[PET-OMat-S (machine-learned potential)] Sc2GaAlN4 [C2/m, no. 12]: formation energy = -1.3 eV per atom